Calculated properties

Mg4TiAg [#123]
functional: PET-MAD-S 1.6 (machine-learned potential)
lowest optical phonon frequency at Γ (imaginary shown as negative): 84.14 cm-1

SrCu2O2 [#141], ε_[001] = -2%, uniaxial
functional: r2SCAN+D4
lowest optical phonon frequency at Γ (imaginary shown as negative): 55.48 cm-1
average high-frequency dielectric constant: 5.610
long-wavelength refractive index n_∞ averaged over polarisation directions: 2.369
Δn (n_e − n_o): -0.050

ScAl3N4 [P3m1]
functional: r²SCAN
lowest optical phonon frequency at Γ (imaginary shown as negative): 120.8 cm-1
κ_l,avg (300 K): 95.86 W/m-K
κ_L perpendicular to c at 300 K: 122.3 W/m-K
c-axis κ_lat at 300 K: 42.96 W/m-K
Tr(κ_L)/3 at 300 K with zero isotopic mass variance: 95.94 W/m-K

LaAu2Si2 [#139]
functional: PBEsol
lowest optical phonon frequency at Γ (imaginary shown as negative): 64.76 cm-1